Computed values

a mean-field microkinetic model on rev-vdW-DF2 (worse than guessing on published processes) run on thermal ALD of Ru on Ru(10-11) from Ru(EtCp)(dmpd), then O3, doses: 10 Pa for 2 s then 100 Pa for 10 s, with 5 s purges, dmpd: 2,4-dimethylpentadienyl (remark: this model missed its lab check; the model has no sink for the precursor's carbon, so any that stays limits growth; saturation is unsure, as dense layers rebuild the surface; no growth of Ru, with solid RuO2 favoured; that may be false, as this functional puts deposition too far uphill) finished: net growth per cycle (GPC) of Ru at 100 °C = 0.00 atoms/nm²